Within r²SCAN, an excess nitrogen atom in a-W<sub>2</sub>N (highest transition state along the easiest infinite diffusion path in a single cell, W neighbor distances 1.91/1.92/2.00 Å) (remark: a learned potential made the glass) is found to have an imaginary vibrational frequency of N in the fixed host (lowest of three modes) of 280 cm⁻¹, a vibrational frequency of N in the fixed host (middle of three modes) of 533 cm⁻¹ and a vibrational frequency of N in the fixed host (highest of three modes) of 878 cm⁻¹.
an excess nitrogen atom in a-Ti<sub>42</sub>Si<sub>8</sub>N<sub>50</sub> (in one cell, at the highest saddle of the easiest endless path, with nearby atoms Ti 1.89, Ti 1.99, Si 2.21 Å away) was studied in r²SCAN (remark: a learned potential made the glass), where its imaginary vibrational frequency of N in the fixed host (lowest of three modes) equals 313 cm⁻¹, its vibrational frequency of N in the fixed host (middle of three modes) equals 369 cm⁻¹ and its vibrational frequency of N in the fixed host (highest of three modes) equals 689 cm⁻¹.